Calculated properties

Task: estimate the r2SCAN meta-GGA result for Co₂NpGe₂ [I4/mmm, #139] (remark: doubtful: the cell isn't fully relaxed).
Answer: magnetization M 0.91 μB/atom

Task: estimate the optB88-vdW result for Co₅V₄Mg [P4/mmm, #123].
Answer: magnetization M 0.65 μB/atom

Q: What does AM05 give for Pt₃Cr [P6₃/mmc, #194] (parallel spins)?
A: The magnetization M is 0.59 μB/atom.
As measured, Pt3Cr (Cu3Au type, Pm-3m) has a saturation moment per atom of 0.545 μB (0 K, ordered state).

Q: What does SCAN give for VNbBr₆ [Fm3̄m, #225]?
A: The magnetization M is 0.25 μB/atom.